Calculated properties

DFT-r2SCAN predicts that a random substitutional alloy of ScxZr1−xIr3B4 (x = 0.25) (space group P63/m, hexagonal) has a mixing energy per atom (ΔE_mix) of -3.2 meV/atom, an enthalpic interaction parameter of -0.138 eV per shared site, a mass per unit volume of 13.29 g/cm^3 and a relative volume deviation from Vegard's law of 0.0 %. r2SCAN+rVV10 gives a random alloy of Pt0.743Po0.257S2 (space group P-3m1) a mixing energy per atom (ΔE_mix) of 56.4 meV/atom, an enthalpic interaction parameter of 0.885 eV per shared site, a mass per unit volume of 6.93 g/cm^3 and a relative volume deviation from Vegard's law of 2.6 %. r2SCAN+U predicts that a random substitutional alloy of LaTixCo1−xO3 (x = 0.75) (space group Pnma, orthorhombic) has a mixing energy per atom (ΔE_mix) of -89.3 meV/atom, an enthalpic interaction parameter of -2.381 eV per shared site, a mass per unit volume of 6.31 g/cm^3 and a relative volume deviation from Vegard's law of 0.5 %. DFT-r2SCAN predicts that a random substitutional alloy of W1−xAux (x = 0.5) (space group Im-3m, cubic) (remark: The cell didn't keep the structure that is given, since its atoms lie 0.37 Å (rms) from their sites and it was strained by 9%, so its values are those of a distorted form) has a mixing energy per atom (ΔE_mix) of 428.8 meV/atom, an enthalpic interaction parameter of 1.715 eV per shared site, a mass per unit volume of 18.84 g/cm^3 and a relative volume deviation from Vegard's law of 1.9 %. r2SCAN+U gives a random alloy of FeCrO3 (space group R-3c) a mixing energy per atom (ΔE_mix) of 13.7 meV/atom, an enthalpic interaction parameter of 0.137 eV per shared site, a net spin magnetic moment per atom of 0.00 μ_B/atom, a mass per unit volume of 5.21 g/cm^3 and a relative volume deviation from Vegard's law of 0.1 %. DFT-r2SCAN gives a random alloy of Co2MnGe0.75Ga0.25 (space group Fm-3m) a mixing energy per atom (ΔE_mix) of -5.5 meV/atom, an enthalpic interaction parameter of -0.118 eV per shared site, a net spin magnetic moment per atom of 1.21 μ_B/atom, a mass per unit volume of 8.86 g/cm^3 and a relative volume deviation from Vegard's law of -0.1 %. DFT-r2SCAN gives a random alloy of PdTe0.5Bi0.5 (space group P63/mmc) a mixing energy per atom (ΔE_mix) of -11.8 meV/atom, an enthalpic interaction parameter of -0.094 eV per shared site, a mass per unit volume of 10.29 g/cm^3 and a relative volume deviation from Vegard's law of 0.0 %. DFT-r2SCAN predicts that a random substitutional alloy of InxSc1−xTaO4 (x = 0.35) (space group P2/c, monoclinic) has a mixing energy per atom (ΔE_mix) of 2.2 meV/atom, an enthalpic interaction parameter of 0.058 eV per shared site, a mass per unit volume of 7.37 g/cm^3 and a relative volume deviation from Vegard's law of 0.0 %. DFT-r2SCAN gives a random substitutional alloy of CaxSr1−xSnO3 (x = 0.375) (space group Pnma, orthorhombic) a mixing energy per atom (ΔE_mix) of 10.3 meV/atom, an enthalpic interaction parameter of 0.221 eV per shared site, a mass per unit volume of 6.07 g/cm^3 and a relative volume deviation from Vegard's law of 0.2 %. DFT-r2SCAN gives a random substitutional alloy of MoxW1−xO3 (x = 0.75) (space group P21/c, monoclinic) a mixing energy per atom (ΔE_mix) of 2.7 meV/atom, an enthalpic interaction parameter of 0.057 eV per shared site, a mass per unit volume of 5.15 g/cm^3 and a relative volume deviation from Vegard's law of -0.2 %. r2SCAN+rVV10 gives a random alloy of InAs0.111Sb0.889 (space group F-43m) a mixing energy per atom (ΔE_mix) of 6.0 meV/atom, an enthalpic interaction parameter of 0.122 eV per shared site, a mass per unit volume of 5.67 g/cm^3 and a relative volume deviation from Vegard's law of 0.0 %. DFT-r2SCAN predicts that a random substitutional alloy of TaNbGaC (space group P63/mmc, hexagonal) has a mixing energy per atom (ΔE_mix) of -3.0 meV/atom, an enthalpic interaction parameter of -0.024 eV per shared site, a mass per unit volume of 10.32 g/cm^3 and a relative volume deviation from Vegard's law of 0.0 %. DFT-r2SCAN gives a random alloy of Zr0.95Ce0.05O2 (space group P21/c) a mixing energy per atom (ΔE_mix) of 12.8 meV/atom, an enthalpic interaction parameter of 0.807 eV per shared site, a mass per unit volume of 5.82 g/cm^3 and a relative volume deviation from Vegard's law of 0.5 %. DFT-r2SCAN predicts that a random substitutional alloy of BxAl1−xAs (x = 0.923) (space group F-43m, cubic) has a mixing energy per atom (ΔE_mix) of 66.0 meV/atom, an enthalpic interaction parameter of 1.859 eV per shared site, a mass per unit volume of 5.04 g/cm^3 and a relative volume deviation from Vegard's law of 0.3 %. r2SCAN+rVV10 gives a random alloy of Pb0.733Sc0.267Se (space group Fm-3m) (remark: The cell didn't keep the structure that is given, since its atoms moved up to 1.1 Å from their sites and it was strained by 9%, so its values are those of a distorted form) a mixing energy per atom (ΔE_mix) of 26.6 meV/atom, an enthalpic interaction parameter of 0.272 eV per shared site, a mass per unit volume of 7.24 g/cm^3 and a relative volume deviation from Vegard's law of 7.1 %. r2SCAN+rVV10 predicts that a random substitutional alloy of Ge(Se1−xSx)2 (x = 0.8905) (space group I-42d, tetragonal) has a mixing energy per atom (ΔE_mix) of 2.4 meV/atom, an enthalpic interaction parameter of 0.037 eV per shared site, a mass per unit volume of 3.43 g/cm^3 and a relative volume deviation from Vegard's law of 0.3 %.